PBEsol + SOC predicts that Y3Ir2AuIn3 [P-62m] has a resistivity rise at 300 K of 0.35 % per K, a resistivity at 77 K of 10 μΩ cm, a resistivity of 8nm wire along best of three axes at 300 K of 34 μΩ cm, a current weighted mean free path at 300 K of 3.7 nm, a Drude lifetime at 300 K of 8.0 fs and an electronic thermal conductivity by Wiedemann Franz at 300 K of 14 W/(m K).
r2SCAN meta-GGA gives SrCu2Si2 [I4/mmm] a resistivity rise at 300 K of 0.38 % per K, a resistivity at 77 K of 1.3 μΩ cm, a resistivity of 8nm wire along best of three axes at 300 K of 18 μΩ cm, a current weighted mean free path at 300 K of 13 nm, a Drude lifetime at 300 K of 14 fs and an electronic thermal conductivity by Wiedemann Franz at 300 K of 73 W/(m K).
r2SCAN meta-GGA gives Ca2PdZn2 [Immm] a resistivity rise at 300 K of 0.35 % per K, a resistivity at 77 K of 3.8 μΩ cm, a resistivity of 8nm wire along best of three axes at 300 K of 27 μΩ cm, a current weighted mean free path at 300 K of 7.6 nm, a Drude lifetime at 300 K of 11 fs and an electronic thermal conductivity by Wiedemann Franz at 300 K of 37 W/(m K).
PBEsol + SOC predicts that BaPtSi [P2_13, no. 198] has a resistivity rise at 300 K of 0.37 % per K, a resistivity at 77 K of 7.0 μΩ cm, a resistivity of 8nm wire along best of three axes at 300 K of 91 μΩ cm, a current weighted mean free path at 300 K of 12 nm, a Drude lifetime at 300 K of 24 fs and an electronic thermal conductivity by Wiedemann Franz at 300 K of 17 W/(m K).
r2SCAN meta-GGA predicts that Y3SnC [Pm-3m, no. 221] has a resistivity rise at 300 K of 0.38 % per K, a resistivity at 77 K of 5.0 μΩ cm, a resistivity of 8nm wire along best of three axes at 300 K of 68 μΩ cm, a current weighted mean free path at 300 K of 7.0 nm, a Drude lifetime at 300 K of 15 fs and an electronic thermal conductivity by Wiedemann Franz at 300 K of 22 W/(m K).
r2SCAN meta-GGA predicts that BaAuZn2Ge [I4mm, no. 107] has a resistivity rise at 300 K of 0.34 % per K, a resistivity at 77 K of 4.9 μΩ cm, a resistivity of 8nm wire along best of three axes at 300 K of 33 μΩ cm, a current weighted mean free path at 300 K of 8.0 nm, a Drude lifetime at 300 K of 8.8 fs and an electronic thermal conductivity by Wiedemann Franz at 300 K of 31 W/(m K).
PBEsol + SOC gives Sc3PtAl3Ge2 [P-62m] a resistivity rise at 300 K of 0.38 % per K, a resistivity at 77 K of 6.9 μΩ cm, a resistivity of 8nm wire along best of three axes at 300 K of 66 μΩ cm, a current weighted mean free path at 300 K of 4.7 nm, a Drude lifetime at 300 K of 10 fs and an electronic thermal conductivity by Wiedemann Franz at 300 K of 14 W/(m K).
r2SCAN meta-GGA gives DyCuCd [P-62m, no. 189] a resistivity rise at 300 K of 0.35 % per K, a resistivity at 77 K of 5.0 μΩ cm, a resistivity of 8nm wire along best of three axes at 300 K of 21 μΩ cm, a current weighted mean free path at 300 K of 7.2 nm, a Drude lifetime at 300 K of 11 fs and an electronic thermal conductivity by Wiedemann Franz at 300 K of 30 W/(m K).
r2SCAN meta-GGA gives CaSc2Pd3 [P4/mmm, no. 123] a resistivity rise at 300 K of 0.35 % per K, a resistivity at 77 K of 2.0 μΩ cm, a resistivity of 8nm wire along best of three axes at 300 K of 15 μΩ cm, a current weighted mean free path at 300 K of 11 nm, a Drude lifetime at 300 K of 15 fs and an electronic thermal conductivity by Wiedemann Franz at 300 K of 70 W/(m K).
r2SCAN meta-GGA gives Sc2Ni2Sn [P4/mbm] a resistivity rise at 300 K of 0.36 % per K, a resistivity at 77 K of 4.3 μΩ cm, a resistivity of 8nm wire along best of three axes at 300 K of 18 μΩ cm, a current weighted mean free path at 300 K of 4.9 nm, a Drude lifetime at 300 K of 9.6 fs and an electronic thermal conductivity by Wiedemann Franz at 300 K of 27 W/(m K).
r2SCAN meta-GGA gives Zr5Sb3As [P6_3/mcm, no. 193] a resistivity rise at 300 K of 0.36 % per K, a resistivity at 77 K of 13 μΩ cm, a resistivity of 8nm wire along best of three axes at 300 K of 66 μΩ cm, a current weighted mean free path at 300 K of 2.7 nm, a Drude lifetime at 300 K of 6.1 fs and an electronic thermal conductivity by Wiedemann Franz at 300 K of 9.7 W/(m K).
r2SCAN meta-GGA gives Ti3GaC2 MAX phase a resistivity rise at 300 K of 0.41 % per K, a resistivity at 77 K of 2.4 μΩ cm, a resistivity of 8nm wire along best of three axes at 300 K of 25 μΩ cm, a current weighted mean free path at 300 K of 10 nm, a Drude lifetime at 300 K of 20 fs and an electronic thermal conductivity by Wiedemann Franz at 300 K of 38 W/(m K).
PBEsol + SOC predicts that TiTa3C4 [Pm-3m, no. 221] has a resistivity rise at 300 K of 0.43 % per K, a resistivity at 77 K of 1.8 μΩ cm, a resistivity of 8nm wire along best of three axes at 300 K of 21 μΩ cm, a current weighted mean free path at 300 K of 5.5 nm, a Drude lifetime at 300 K of 6.4 fs and an electronic thermal conductivity by Wiedemann Franz at 300 K of 48 W/(m K).
r2SCAN meta-GGA predicts that SrIrGe3 [I4mm, no. 107] has a resistivity rise at 300 K of 0.36 % per K, a resistivity at 77 K of 4.9 μΩ cm, a resistivity of 8nm wire along best of three axes at 300 K of 34 μΩ cm, a current weighted mean free path at 300 K of 8.1 nm, a Drude lifetime at 300 K of 10 fs and an electronic thermal conductivity by Wiedemann Franz at 300 K of 26 W/(m K).
PBEsol + SOC predicts that HfSiSe [P4/nmm] has a resistivity rise at 300 K of 0.39 % per K, a resistivity at 77 K of 2.9 μΩ cm, a resistivity of 8nm wire along best of three axes at 300 K of 72 μΩ cm, a current weighted mean free path at 300 K of 22 nm, a Drude lifetime at 300 K of 33 fs and an electronic thermal conductivity by Wiedemann Franz at 300 K of 31 W/(m K).
r2SCAN meta-GGA predicts that SrPd5Ge2 [Immm, no. 71] has a resistivity rise at 300 K of 0.35 % per K, a resistivity at 77 K of 4.4 μΩ cm, a resistivity of 8nm wire along best of three axes at 300 K of 20 μΩ cm, a current weighted mean free path at 300 K of 8.1 nm, a Drude lifetime at 300 K of 13 fs and an electronic thermal conductivity by Wiedemann Franz at 300 K of 32 W/(m K).